First-principles data

## Cs3InBi2 [Ibam]
r2SCAN+rVV10 results
C11: 14.6 GPa
C12: 8.2 GPa
C13: 4.2 GPa
C22: 23.1 GPa
C23: 8.6 GPa
C33: 27.0 GPa

## SrHfP2 [R3m]
r2SCAN results
L*: 68
a*: 5
color parameter b*: 15
CIELAB chroma: 16

## PbN2Br2 [C2/m]
r2SCAN+rVV10 results
effective electron mass in the b direction: 0.35 m_e
conduction-band effective mass along a: 0.36 m_e
effective electron mass along c*: 15 m_e

## Li2SbPO2F6 [P1]
r2SCAN results
avg. Bader vol. (Li): 3.1 Å³
avg. Bader vol. (Sb): 20.1 Å³
avg. Bader vol. (P): 2.9 Å³
avg. Bader vol. (O): 17.6 Å³
avg. Bader vol. (F): 16.2 Å³

## Pd8Ge2Bi [C2/m]
r2SCAN results
Fermi-level density of states: 0.39 per eV per atom

## Nb2OF8 [P2/c]
r2SCAN+rVV10 shifted to the HSE06 gap results
direct absorption onset at α = 1 μm⁻¹: 6.39 eV
theoretical absorption onset energy minus bandgap: 0.01 eV
direct absorption onset at α = 10 μm⁻¹: 6.49 eV
direct-transition absorption coefficient α(589 nm): 0.00 per μm
ideal solar cell efficiency for a 0.5 μm thick absorber with direct absorption only: 0.0 %

## SrLa2IrO6 [P21/c]
r2SCAN results
site-averaged Ir spin moment (incl. induced contributions): 1 μB

## MnPt12In3 [P4/mmm]
r2SCAN results
logarithmic volume derivative of the magnetic moment: 0.51
bulk modulus under hydrostatic loading: 220 GPa

## Ba2LaRhO6 [C2/m]
r2SCAN results
average volume per atom: 15.6 Å³ per atom

## Ta2WIr [P4/mmm]
r2SCAN results
average volume per atom: 16.4 Å³ per atom

## Ca3La2Au4 [P2_1/c]
r2SCAN results
worst-axis resistivity scaling figure of merit ρ0 × λ: 36.3 ×10⁻¹⁶ Ω m²

## Ti2IrPtCu2Al2 [P-4m2]
r2SCAN results
formation enthalpy: -0.75 eV/atom